Task: estimate the DFT (LDA) result for a cobalt substitutional on germanium (Co_{Ge}) in alpha-cristobalite germanium dioxide [P41212, #92] (site fraction 1/8).
Answer: substitution energy E_sub 4.07 eV

Task: estimate the DFT (r2SCAN) result for a cadmium substitutional on antimony (Cd_{Sb}) in SnPt5Sb [P4/mmm, #123] (site fraction 1/4).
Answer: substitution energy E_sub 0.28 eV

Q: What does PET-OMat-S (machine-learned potential) give for a tin substitutional on indium (Sn_{In}) (next to 1 N) in In4NPAs2 [Pmm2, #25] (site fraction 1/16)?
A: The substitution energy E_sub is 0.23 eV.

Q: What does r2SCAN+rVV10 give for a rhenium substitutional on antimony (Re_{Sb}) in SnSb2Te4 [R-3m, #166] (site fraction 1/8)?
A: The substitution energy E_sub is 1.98 eV.

Q: What does DFT (r2SCAN) give for Zr substituting for Nb in LiNbTe2 [P63/mmc] (1 in 8)?
A: The substitution energy E_sub is -1.25 eV.

Q: What does DFT-PBEsol give for a selenium substitutional on sulfur (Se_{S}) (site 1 of 2) in Y4CS3 [I4/mmm, #139] (site fraction 1/12)?
A: The substitution energy E_sub is 0.70 eV.

Q: What does r2SCAN+rVV10 give for a manganese substitutional on indium (Mn_{In}) (site 1 of 2) in bixbyite indium oxide (site fraction 1/16)?
A: The substitution energy E_sub is -0.08 eV.

Q: What does DFT (LDA) give for a tellurium substitutional on sulfur (Te_{S}) (site 4 of 6) in a sheet of Sb3AsS6 (site fraction 1/18) (remark: doubtful: it includes the strain energy of another functional's geometry)?
A: The substitution energy E_sub is 0.86 eV.

Q: What does PBEsol+D3 give for a calcium substitutional on strontium (Ca_{Sr}) in orthorhombic strontium stannate [Pnma, #62] (site fraction 1/8) (remark: doubtful: it includes the strain energy of another functional's geometry)?
A: The substitution energy E_sub is 0.13 eV.

Task: estimate the DFT-PBEsol result for a sodium substitutional on lithium (Na_{Li}) in ordered K0.5Li0.5CuBr2 [I222, #23] (site fraction 1/4).
Answer: substitution energy E_sub 0.18 eV

Task: estimate the DFT (LDA) result for a bismuth substitutional on zinc (Bi_{Zn}) in stannite copper zinc germanium sulfide [I-42m, #121] (site fraction 1/4) (remark: doubtful: it includes the strain energy of another functional's geometry).
Answer: substitution energy E_sub 3.22 eV

Q: What does MACE-MPA-0 (machine-learned potential) give for a germanium substitutional on phosphorus (Ge_{P}) (next to 2 Al and 2 Ga) in ordered Ga0.25Al0.75P0.5Sb0.5 [Cm, #8] (site fraction 1/12)?
A: The substitution energy E_sub is 1.23 eV.